Computed values

AgAsAuBa$_{2}$P (Cm, No. 8) was studied in HSE06 hybrid DFT (remark: doubtful: it includes the strain energy of another functional's geometry), where its enthalpy of formation equals -0.9 eV/atom. Within PET-OMAD-S (machine-learned potential), HfTe4 (P4/mcc) is found to have an enthalpy of formation of -0.5 eV/atom. H$_{4}$KNS$_{4}$W (I$\bar{4}$, No. 82) was studied in r²SCAN+rVV10, where its enthalpy of formation equals -0.7 eV/atom. Within DFT-LDA, Ga$_{2}$S$_{5}$ (C2/m, No. 12) is found to have an enthalpy of formation of -0.5 eV/atom. Within r²SCAN+D3(BJ), BaI$_{6}$LaNa (P3, No. 143) (remark: doubtful: it includes the strain energy of another functional's geometry) is found to have an enthalpy of formation of -2.1 eV/atom. As$_{2}$BeCsK$_{2}$Rb (R3m, No. 160) was studied in r2SCAN meta-GGA, where its enthalpy of formation equals -0.5 eV/atom. Within DFT-LDA, Ca4Co2NiPtN4 (Fmmm) is found to have an enthalpy of formation of -0.9 eV/atom. Ba$_{2}$Ca$_{7}$Mg$_{2}$Sr (I4mm, No. 107) was studied in BEEF-vdW, where its enthalpy of formation equals 0.0 eV/atom.